First-principles data

We ran PBEsol on GeNiTa (Pnma, no. 62) and found that its resistivity times mean free path is 19.2 10⁻¹⁶ Ω m², its resistivity times mean free path, along the best axis is 14.1 10⁻¹⁶ Ω m², its resistivity times mean free path, along the worst axis is 23.9 10⁻¹⁶ Ω m² and its spin polarisation of the current, negative for the minority spin is 0.00 %.